Calculated properties

Crystal  System  Theory  Remark  Result
gas-phase reaction Cr(CO)5(NCMe) → Cr(CO)4(NCMe) + CO  NCMe: acetonitrile  a collision-limit estimate on ωB97M-V//PBE0-D3(BJ)  not checked against measurements  log10 of an upper bound on the high-pressure rate constant in s⁻¹ (200 °C) 2.8; log10 of an upper bound on the high-pressure rate constant in s⁻¹ (300 °C) 5.6; log10 of an upper bound on the high-pressure rate constant in s⁻¹ (400 °C) 7.5
Al on Si's site with added H near the interface of nitrided SiO2 on the polar faces of 4H-SiC  5.8 Å into the 4H-SiC from interface 1, the Si face, (0001), of 4H-SiC against nitrided SiO2  HSE  one site in one model  net spin moment (charge state -2) 0.00 μB